First-principles data

| compound | system | functional | remark | log10 of the reaction probability per collision from the gas (300 °C, if the layer doesn't block it) |
|---|---|---|---|---|
| HCHO(ads) → CH₂(ads) + O(ads) on Mo(110) at a Br precoverage of 6.2 nm⁻² | slab area 1.12 × 10⁻¹⁴ cm² per cell | harmonic transition-state theory on r2SCAN+rVV10//rev-vdW-DF2 | the same calculation in rev-vdW-DF2 missed its lab check on clean surfaces' barriers; any barrier to entering the layer is left out | 0.0 |
| CpRu(CO)2(C2H5)(ads) → CpRu(CO)2(CHCH3)(ads) + H(ads) on Ru(101̄5) at a NH precoverage of 8.9 nm⁻² | slab area 1.69 × 10⁻¹⁴ cm² per cell | harmonic transition-state theory on RPBE//rev-vdW-DF2 | may be too fast, as any rise to the separated fragments isn't counted | -21.2 |
| reaction SiH₃CH₃* → SiH₂CH₃* + H* on Si-terminated tetragonal MoSi₂(112) precovered with 1.8 C₆H₆ per nm² | slab area 1.65 × 10⁻¹⁴ cm² per cell | harmonic transition-state theory on r2SCAN+rVV10//rev-vdW-DF2 | the same calculation in rev-vdW-DF2 missed its lab check on clean surfaces' barriers; any barrier to entering the layer is left out | -4.5 |
| the reaction Si2H6* → SiH3SiH2* + H* on Rh(211) precovered with 1.7 hfac per nm² | 1.78 nm² cell, hfac: hexafluoroacetylacetonate | harmonic transition-state theory on rev-vdW-DF2 | this method missed its lab check on clean surfaces' barriers; the layer has a lower arrangement that the search missed; the search may have missed a lower arrangement of the layer; the saddle is mainly another motion than the bond's breaking | -2.8 |
| reaction Ir(EtCp)(CO)2* → Ir(EtCp)(CO)* + CO* on Ir(111) precovered with 5.6 CO per nm² | slab area 1.61 × 10⁻¹⁴ cm² per cell | harmonic transition-state theory on r2SCAN+rVV10//rev-vdW-DF2 | the same calculation in rev-vdW-DF2 missed its lab check on clean surfaces' barriers; any barrier to entering the layer is left out; may be too fast, as any rise to the separated fragments isn't counted | 0.0 |
| reaction Ti(CH3)2Cp2* → Ti(CH2)(CH3)Cp2* + H* on Si-terminated C54-TiSi2(111) precovered with 5.5 I per nm² | slab area 1.82 × 10⁻¹⁴ cm² per cell | harmonic transition-state theory on RPBE//rev-vdW-DF2 | the layer rearranges into a higher form than its reference, and a lower one may exist; may be too fast, as any rise to the separated fragments isn't counted | -29.3 |
| elementary step Si₃H₈* → SiH₃SiH₂* + SiH₃* over the Si termination of TaSi₂(101̄2) in the presence of preadsorbed fluorine (15.7 atoms/nm²) | slab area 1.53 × 10⁻¹⁴ cm² per cell | harmonic transition-state theory on rev-vdW-DF2 | this method missed its lab check on clean surfaces' barriers; the layer has a lower arrangement that the search missed; the surface itself rearranges; counts from the reactant's rearranged layer; the search may have missed a lower arrangement of the layer; may include a further rebuilding of the surface; no saddle, and the path may rise further | -21.7 |